DFT results

* MgZn7Se8 (space group F-43m), Br on Se's site, an ordered alloy, on the 16e site with 3 Zn + 1 Mg neighbours at a mean 2.47 Å: DD-RSH-CAM dNN(Br–Mg) at q = +1 2.57 Å, Br off-site displacement, q = +1 0.02 Å